When the band of the O-H stretch of hydrogen-bonded OH bonded to Si (the highest in wavenumber of 3 such; one mode per cell) at the reacting site after the step O-SiMe3* + Sn(NMe2)4 → O-Sn(NMe2)3* + SiMe3(NMe2) (earlier: SiMe3(NMe2) binds at O-H and loses NMe2 as HNMe2) on OH-terminated α-cristobalite SiO₂(101) with 4.9 single Si-OH groups per nm² (cell area 1.6 nm²) is calculated with rev-vdW-DF2 (remark: such values missed their lab check in r2SCAN+rVV10; the product may have lower forms), the harmonic wavenumber is 3410 1/cm.